First-principles data

AM05 run on Sc4PtAg3 (P4/mmm) finished: density of states within about 0.2 eV of the Fermi energy = 0.813 states/eV per atom
SCAN run on CaCdMo2O8 (I-4), on the lattice of SrCaMo2O8 (remark: doubtful) finished: hole effective mass (harmonic mean over directions) = 2.496 m₀
PBEsol run on trirutile Ta2VO6, +1% biaxial strain in the (001) plane (remark: not the ground state) finished: total magnetic moment per atom = 0.32 μB/atom
WC run on Sr2FeTaO6 (Fm-3m) finished: largest local spin magnetic moment μ_spin = 3.772 Bohr magnetons